MgZn₃Se₃Te (space group Amm2, No. 38) / PBEsol+D3(BJ) / orientationally averaged effective hole mass (harmonic average): 0.236 m_0
C₂₀F₁₈ (space group C2, No. 5) / rVV10 / orientationally averaged effective hole mass (harmonic average): 5.515 m_0 / GH: 6.32 GPa / Young's modulus (Voigt–Reuss–Hill average): 16.47 GPa / Poisson's ratio (Voigt–Reuss–Hill average): 0.303